Computed values

LDA run on HfMoPt4Si6 (hafnium molybdenum platinum silicide) [Pm, monoclinic], neutral V_Si center (next to 2 Hf, 4 Pt and 2 Si), 24-atom cell, chemical potentials of the pure elements (remark: doubtful: it includes the strain energy of another functional's geometry) finished: formation energy = 2.70 eV
r2SCAN run on Zn5MgSSe5 [Pm, monoclinic], neutral V_Se center (site 3 of 5), 24-atom cell, chemical potentials of the pure elements finished: formation energy = 4.10 eV
r2SCAN run on CuBa4NaC2O10 [I-42m, tetragonal], neutral V_O center (site 1 of 3), 36-atom cell, chemical potentials of the pure elements finished: formation energy = 4.95 eV
r²SCAN+D3(BJ) run on V2Mo2S5Se3 [Pm, monoclinic], neutral Vac_V center (next to 1 S and 5 Se), 24-atom cell, chemical potentials of the pure elements (remark: doubtful: the cell, or its vacuum, may be too small for this result) finished: formation energy = 4.45 eV
PET-MAD-S 1.6 (machine-learned potential) run on MoNbCN [P-6m2, hexagonal], neutral V_Mo center, 32-atom cell, chemical potentials of the pure elements finished: formation energy = 2.78 eV
PET-OMat-S (machine-learned potential) run on In3Ga3P2As4 [P3m1], neutral Ga vacancy (site 2 of 3), 48-atom cell, from the pure elements finished: formation energy = 2.80 eV
r²SCAN+SOC run on Mg3Au2Zn [P4/mmm], neutral Au vacancy, 24-atom cell, from the pure elements (remark: doubtful: it includes the strain energy of another functional's geometry) finished: formation energy = 1.31 eV
r2SCAN run on Tl3OAt [P63/mmc, hexagonal], neutral At_i center, 30-atom cell, chemical potentials of the pure elements finished: formation energy = 1.69 eV
PBEsol run on GaAl5Sb6 (gallium aluminum antimonide) [R3, rhombohedral], neutral Sb_Ga center, 48-atom cell, chemical potentials of the pure elements finished: formation energy = 1.54 eV
LAK run on Mg7TiH16 (magnesium titanium hydride) [Fm-3m, cubic], neutral Ti_i center, 24-atom cell, chemical potentials of the pure elements (remark: doubtful: it includes the strain energy of another functional's geometry) finished: formation energy = 1.84 eV
vdW-DF3-opt2 run on Ga2Hf8C3N3 [P-3m1, trigonal], neutral Ga_C center (site 1 of 2), 48-atom cell, chemical potentials of the pure elements (remark: doubtful: it includes the strain energy of another functional's geometry) finished: formation energy = 4.54 eV
r2SCAN run on La-Rh compound La3Rh2 [R-3, rhombohedral], neutral V_La center (14-fold site), Rh-rich case, periodic cell with 30 atoms finished: formation energy = -0.42 eV
vdW-DF2 run on In3AsSb2 [Cm, monoclinic], neutral In_As center (5-fold site), 24-atom cell, chemical potentials of the pure elements (remark: doubtful: it includes the strain energy of another functional's geometry) finished: formation energy = 0.55 eV
r2SCAN run on Mg-Au-Ga compound Mg4Au3Ga [P4/mmm, tetragonal], neutral Au_Ga center, 32-atom cell, chemical potentials of the pure elements (remark: doubtful) finished: formation energy = -1.17 eV
SOGGA run on Ca-Pt-Pd-Al compound CaPtPdAl2 [P4/nmm, tetragonal], neutral V_Al center (5-fold site), 30-atom cell, chemical potentials of the pure elements (remark: doubtful: it includes the strain energy of another functional's geometry) finished: formation energy = 2.06 eV
HSE06 run on Ba-Ag-In compound Ba2AgIn7 [P-4m2, tetragonal], neutral V_In center (site 4 of 5), 30-atom cell, chemical potentials of the pure elements (remark: doubtful: it includes the strain energy of another functional's geometry) finished: formation energy = 0.90 eV
PET-OMat-S (machine-learned potential) run on Mg6La2Si3 [P31m], neutral Si vacancy, 66-atom cell, from the pure elements finished: formation energy = 1.41 eV
r²SCAN+SOC run on Sr-Ag-Ga-Sn compound SrAg2GaSn [I4mm, tetragonal], neutral V_Sr center, 25-atom cell, chemical potentials of the pure elements (remark: doubtful: it includes the strain energy of another functional's geometry) finished: formation energy = 3.57 eV
r2SCAN run on Ga5NPAs3 [Cm, monoclinic], neutral H_i center, 30-atom cell, chemical potentials of the pure elements finished: formation energy = -0.14 eV
HSE06 run on SrBa2B2O6 [C2/m, monoclinic], neutral Sr_Ba center, 33-atom cell, chemical potentials of the pure elements (remark: doubtful: it includes the strain energy of another functional's geometry) finished: formation energy = 0.19 eV
MACE-MPA-0 (machine-learned potential) run on Y2Pt9Ag [P4/mmm], neutral Y-on-Pt antisite (site 4 of 4), 24-atom cell, from the pure elements finished: formation energy = -1.92 eV
TM run on La8P3NTe4 [R-3m, rhombohedral], neutral La_i center, 32-atom cell, chemical potentials of the pure elements (remark: doubtful: it includes the strain energy of another functional's geometry) finished: formation energy = 2.64 eV
r2SCAN run on Ru-Co-Ni-Al compound Ru3CoNi2Al6 [Amm2, orthorhombic], neutral V_Al center (next to 6 Al, 2 Co, 4 Ni and 2 Ru), 24-atom cell, chemical potentials of the pure elements finished: formation energy = 3.86 eV
r2SCAN run on Y4Ge7 (yttrium germanide) [P21, monoclinic], neutral V_Ge center (site 3 of 4), Y-rich case, periodic cell with 44 atoms finished: formation energy = -1.20 eV